Simulation summary

| formula | system | functional | remark | log10 of the net rate per site in s⁻¹ at 150 °C, ignoring competing reactions | log10 of the net rate per site in s⁻¹ at 250 °C, ignoring competing reactions | log10 of the net rate per site in s⁻¹ at 350 °C, ignoring competing reactions |
|---|---|---|---|---|---|---|
| methylated a-SiO2 (SiOCH model) with 2.8 Si-CH3 and 1.4 OH per nm² | reaction O-H* + Ir(acac)3 → O-Ir(acac)2* + Hacac (Ir(acac)3 = tris(acetylacetonato)iridium) at a full inhibitor layer of (dimethylamino)trimethylsilane (bound by SiMe3(NMe2) + H* → SiC3H9* + C2H7N; 0.7 per nm²), at a gas pressure of 10 Pa, in a 1.45 nm² simulation cell | transition-state theory on ωB97M-V//r2SCAN+rVV10 | not checked against measurements; crowded by its periodic images; one patch of a glass that a learned potential made; the product can fall back, so it assumes a further step that takes 1 s; the slab may have a lower form; with estimated vibrations | -23.4 | -21.1 | -17.7 |